MgHgZn<sub>2</sub>S<sub>4</sub> in I-42m, no. 121 / HSE06 hybrid DFT / computed least direct gap 2.68 eV
(211) Ru<sub>3</sub>Sn<sub>7</sub> surface in Im-3m, no. 229 / r2SCAN meta-GGA / work function 4.30 eV
RbIn<sub>3</sub>S<sub>5</sub> in P2/m, no. 10 / HSE06 hybrid DFT / computed band gap 2.15 eV
ordered Mg<sub>0.5</sub>Cd<sub>0.5</sub>Te in I-42d, no. 122, temperature: 600, bands: hse06, carriers: electrons, doping: 19 / r2SCAN's bands fitted to HSE06's (with spin-orbit coupling) / band gap of the bands used, in HSE06 with spin-orbit coupling 2.10 eV
AgMgInSe3 in Cm / r2SCAN+rVV10 / lattice thermal conductivity along a at 300 K by the Boltzmann equation in r2SCAN 1.06 W/(m K) / lattice thermal conductivity along b at 300 K by the Boltzmann equation in r2SCAN 1.52 W/(m K) / lattice thermal conductivity along c at 300 K by the Boltzmann equation in r2SCAN 0.98 W/(m K) / free path beyond which half of the heat is carried at 300 K by the Boltzmann equation in r2SCAN 16.0 nm / mean lattice thermal conductivity with one isotope of each element at 300 K by the Boltzmann equation in r2SCAN 1.20 W/(m K) / share of the heat-carrying phonons' scattering that is by four-phonon collisions at 300 K by the Boltzmann equation in r2SCAN 37.0 %
Zr<sub>4</sub>TaN<sub>4</sub> in I4/m, no. 87 / r2SCAN meta-GGA / phonon-limited resistivity at 300 K along the best direction in r2SCAN 33.92 μΩ cm / ratio of the highest to the lowest resistivity by direction in r2SCAN 1.89 / phonon-limited resistivity at 77 K by Ziman's formula in r2SCAN 3.88 μΩ cm / rise of the phonon-limited resistivity with temperature at 300 K in r2SCAN 0.438 % per K / Drude lifetime of the electrons at 300 K in r2SCAN 9.8 fs / plasma energy in r2SCAN 3.53 eV
MgV<sub>3</sub>O<sub>7</sub> in Pnma, no. 62 / r2SCAN+U / shear modulus 40 GPa / Young's modulus 104 GPa
tetragonal silver gallium sulfide / r2SCAN+rVV10 / bulk modulus 72 GPa; vs lab value: bulk modulus = 60 GPa (isothermal, static compression)